1. BaMnSb2 (I4/mmm), +1.5% uniaxial strain along [110]: DFT (PBE) lattice parameter along the a axis 4.497 Å, c-axis length 24.50 Å, ρ 5.845 g/cm^3, average nearest-neighbor distance 3.057 Å, shortest Mn nearest-neighbour distance 2.741 Å, maximum first-shell bond length around manganese 2.741 Å; vs measured: unstrained BaMnSb2 (D023, I4/mmm): a = 4.53, c = 24.34 Å
2. trigonal GaAlBi2 (#156): DFT (PBEsol) lattice parameter along the a axis 4.470 Å, c-axis length 7.357 Å, ρ 6.713 g/cm^3, average nearest-neighbor distance 2.741 Å, shortest Bi nearest-neighbour distance 2.741 Å, maximum first-shell bond length around bismuth 2.765 Å